DFT results

Compound, Space group, Method, Calculated band gap Eg [eV]
monoclinic Li2CuNi2O5, No. 8, DFT (r2SCAN), 0.56